Ag at the Σ7 (321)[-111] symmetric tilt grain boundary in bcc Mo, substituting for Mo, 2.69 solute atoms per nm²
functional: r2SCAN
remark: the solute changed the boundary's structure
d_min(Ag-Mo): 2.76 Å
net Bader charge of the Ag solute atom: -0.50 e
solute-induced expansion normal to the boundary (relative to the clean boundary): 0.04 Å